Calculated properties

Within r²SCAN+rVV10 with HSE06 band edges, Bi vacancy in Y3Au3Bi4 [I-43d] (in the growth that favours it most) is found to have a formation energy at the VBM for charge state +3 of 1.81 eV, a formation energy at the VBM for charge state +1 of 1.78 eV, a formation energy at the VBM for charge state 0 of 2.26 eV, a formation energy at the VBM for charge state -1 of 2.81 eV and a formation energy at the VBM for charge state -3 of 4.45 eV.
Li on the Zn site in Cd7 Te8 Zn1 [F-43m, no. 216] was studied in HSE, where its (0/-) thermodynamic transition level above the valence band edge equals 0.08 eV and its (0/-) thermodynamic transition level below the conduction band edge equals 1.53 eV.
The (10-14) surface of SrNi(SeO4)2 [R-3] (ending in O over O and O) was studied in r²SCAN+U, where its outward displacement of the outermost O atoms relative to the slab centre equals -0.10 Å.
The (0001) surface of HgGa4Sb4Te [R3m] (ending in half a plane of Hg over Sb) was studied in r²SCAN+rVV10, where its work function equals 4.58 eV.
Within r²SCAN, a self-localized hole in ekanite (Ca2ThSi8O20) is found to have a self-trapping energy of 1.07 eV, an energy level above the valence band maximum of 2.55 eV, an energy cost of the lattice distortion of 1.48 eV and a migration barrier of 0.51 eV.
A (101)-oriented surface of Ag1 Al2 Cu1 Te4 [I-4, no. 82] (top layer Ag, then Te, from the bulk band edges) was studied in r²SCAN+rVV10, where its ionization energy equals 5.05 eV.
A (001)-oriented surface of Er2 O4 Sr1 [Pnma, no. 62] (top layer O, then O and Sr) was studied in r²SCAN, where its specific surface energy equals 1.12 J/m².
Within r²SCAN with HSE06 band edges, Li on the Ca site in Ca1 P2 Sr1 Zn1 [Cmc21, no. 36] (Δμ at the growth limit of lowest defect ΔHf) is found to have a formation energy with the Fermi level at midgap of 0.81 eV.
Within r²SCAN with HSE06 band edges, As on the Ga site in wurtzite GaAs (remark: further charges may be stable) is found to have a (2+/+) thermodynamic transition level above the valence band edge of 0.19 eV, a (2+/+) thermodynamic transition level below the conduction band edge of 1.15 eV, a (+/0) thermodynamic transition level above the valence band edge of 0.60 eV and a (+/0) thermodynamic transition level below the conduction band edge of 0.75 eV.
N vacancy in YSc2N3 [P-3m1] (site 1b at 0 0 0.5, in the growth that favours it most) was studied in r²SCAN with HSE06 band edges (remark: further charges may be stable; Its formation energy is below zero at every Fermi level, so either the crystal takes up this defect in bulk, or a competing phase that would limit it isn't listed), where its formation energy with the Fermi level at midgap equals -1.51 eV.
Within r²SCAN, a (131)-oriented surface of C3 Hf1 Zr2 [C2/m, no. 12] (top layer C3 Hf1 Zr2, then C3 Hf1 Zr2) is found to have an outward displacement of the outermost C atoms relative to the slab centre of -0.02 Å, an outward displacement of the outermost Zr atoms relative to the slab centre of -0.07 Å and an outward displacement of the outermost Hf atoms relative to the slab centre of -0.11 Å.
Within r²SCAN, body-centered tetragonal NbO2 [I41/a, no. 88] is found to have a Nb–O nearest-neighbor distance of 1.92 Å.
Within r²SCAN+rVV10 with HSE06 band edges, K on the Cu site in Cu1 K1 S1 [Pnma, no. 62] (Δμ at the growth limit of lowest defect ΔHf) is found to have a formation energy with the Fermi level at midgap of 0.86 eV.
Within r²SCAN with HSE06 band edges, an interstitial Ag atom in anatase TiO2 [I41/amd, no. 141] (remark: further charges may be stable) is found to have a zero-phonon line for hole capture in charge state +1 of 1.95 eV, a lattice relaxation energy for hole capture by the +1 charge state of 0.90 eV, an average phonon energy ⟨ħω⟩ for hole trapping at a defect of charge +1 of 62 meV, a lower limit of the Huang-Rhys parameter for hole capture at q = +1 of 14.6, a ΔEb (classical, nonradiative hole capture, q = +1) of 0.30 eV and an Eem (radiative h⁺ capture, initial charge +1) of 1.05 eV.
A neutral Y vacancy defect in La1 O6 Y3 [Ia-3, no. 206] (Y-rich conditions) was studied in r²SCAN, where its E_form equals 13.30 eV.
Within r²SCAN+rVV10, a random alloy of Pb0.933Ag0.067Te [Fm-3m] is found to have an average Pb–Te bond length of 3.23 Å and an average Ag–Te bond length of 3.08 Å.
The (001) surface of theta-Al2O3 [C2/m] (ending in O over Al) was studied in r²SCAN, where its outward displacement of the outermost O atoms relative to the slab centre equals -0.17 Å.
A (10-11)-oriented surface of Al1 In1 O3 [P63/mmc, no. 194] (top layer half a layer of In, then 2 O, from the bulk band edges) was studied in HSE, where its EA equals 2.42 eV.
Within r²SCAN+rVV10, TlI [Cmcm] is found to have a Tl–I nearest-neighbor distance of 3.32 Å.
A native Ti interstitial in monoclinic La2Ti2O7 was studied in r²SCAN with HSE06 band edges (remark: further charges may be stable), where its photoluminescence linewidth at room temperature for recombination of a valence-band hole with the defect in charge state +3 equals 0.59 eV.
Cu3 P1 S1 Se3 [Cm, no. 8] was studied in r²SCAN, where its formation energy per atom equals -0.24 eV atom⁻¹.
Within r²SCAN, the complex formed by substitutional Al and substitutional Au in diamond cubic Si is found to have a binding energy Eb (Al_Si′ + Au_Si• → (Al_Si-Au_Si)×, > 0 is attractive) of 1.03 eV, a binding energy Eb (Al_Si′ + Au_Si× → (Al_Si-Au_Si)′, > 0 is attractive) of 0.69 eV and a binding energy Eb (Al_Si′ + Au_Si′ → (Al_Si-Au_Si)′′, > 0 is attractive) of 0.40 eV.
Within HSE, the (01-12) surface of BaCa6O(PO4)4 [R-3m] (ending in half a plane of BaO over 2 O, from the bulk band edges) is found to have an ionization energy of 5.73 eV.
A (100)-oriented surface of Au1 Ge1 Pd5 [P4/mmm, no. 123] (top layer half a layer of Pd2Au, then Pd3Ge) was studied in r²SCAN, where its outward displacement of the outermost Pd atoms relative to the slab centre equals -0.13 Å and its outward displacement of the outermost Au atoms relative to the slab centre equals -0.15 Å.